{"formula": "MeCHO adsorbed on α-cristobalite SiO2(101) with 4.9 single silanols per nm²", "case": "coverage 0.61 per nm², reacted: C2H5O2 (with OH from the surface, on Si)", "xc": "r2SCAN+rVV10", "remark": "this method missed its lab check; other products may be lower", "adsorption energy with surface reaction, referenced to the gas-phase molecule (exothermic negative) [eV]": -0.92}
{"formula": "ZrCl4 adsorbed on Si(100)-(2×1), with one F on each dimer atom", "case": "coverage 0.85 per nm², reacted: split into ZrFCl3 (with F from the surface, on F) and Cl (on Si), 1 Zr-Cl bond opened", "xc": "rev-vdW-DF2//r2SCAN+rVV10", "remark": "not checked against measurements; other products may be lower", "adsorption energy with surface reaction, referenced to the gas-phase molecule (exothermic negative) [eV]": -0.72}